DFT results

We ran ωB97X-D3(BJ) on the gas-phase oxidative addition Ru(acac)2(CO) + CH3OH → RuH(CH3O)(acac)2(CO) (acac: acetylacetonate) (remark: a species has a lower, rearranged form) and found that its ΔS of reaction at 1 bar and 298 K is -175.4 J/(mol K) and its zero-point energy difference (products minus reactants) is -0.9 kJ/mol.
When the gas-phase protolysis AlH2(C2H5) + H2 → AlH3 + C2H6 is calculated with ωB97X-D3(BJ), the ΔS of reaction at 1 bar and 298 K is 0.6 J/(mol K) and the zero-point energy difference (products minus reactants) is 15.6 kJ/mol.
When the gas-phase ligand-exchange reaction MoOCl4 + Ga(CH3)3 → MoO(CH3)Cl3 + Ga(CH3)2Cl is calculated with ωB97X-D3(BJ), the ΔS of reaction at 1 bar and 298 K is 10.1 J/(mol K) and the zero-point energy difference (products minus reactants) is 5.0 kJ/mol.
When gas-phase silyl group transfer between Ta(CH3O)5 and SiH4 producing Ta(CH3O)4(SiH3) and CH3OH is calculated with ωB97X-D3(BJ), the ΔS of reaction at 1 bar and 298 K is 25.8 J/(mol K) and the zero-point energy difference (products minus reactants) is 7.4 kJ/mol.
We ran ωB97X-D3(BJ) on the gas-phase reaction of RhH(CO)3 with CH3OH giving the oxidative-addition product RhH2(CH3O)(CO)3 and found that its ΔS of reaction at 1 bar and 298 K is -168.3 J/(mol K) and its zero-point energy difference (products minus reactants) is 1.2 kJ/mol.
We ran ωB97X-D3(BJ) on the gas-phase ligand-exchange reaction WOF4 + In(CH3)3 → WO(CH3)F3 + In(CH3)2F and found that its ΔS of reaction at 1 bar and 298 K is 4.0 J/(mol K) and its zero-point energy difference (products minus reactants) is 2.8 kJ/mol.
When the gas-phase ligand-exchange reaction TaH3I2 + BH3 → TaH4I + BH2I is calculated with ωB97X-D3(BJ), the ΔS of reaction at 1 bar and 298 K is 12.6 J/(mol K) and the zero-point energy difference (products minus reactants) is -4.2 kJ/mol.
We ran ωB97X-D3(BJ) on the gas-phase abstraction Ru(C2H5)Cp(CO)2 + O → Ru(C2H4)Cp(CO)2 + OH and found that its ΔS of reaction at 1 bar and 298 K is 35.3 J/(mol K) and its zero-point energy difference (products minus reactants) is -16.9 kJ/mol.
When the gas-phase insertion Ti(CH3)Cl3 + SiF2 → Ti(SiF2CH3)Cl3 is calculated with ωB97X-D3(BJ), the ΔS of reaction at 1 bar and 298 K is -162.1 J/(mol K) and the zero-point energy difference (products minus reactants) is 10.8 kJ/mol.
We ran ωB97X-D3(BJ) on the gas-phase protolysis Co(acac)2 + H2O2 → Co(acac)(OOH) + Hacac (Hacac: acetylacetone (enol), acac: acetylacetonate) and found that its ΔS of reaction at 1 bar and 298 K is 40.0 J/(mol K) and its zero-point energy difference (products minus reactants) is 0.9 kJ/mol.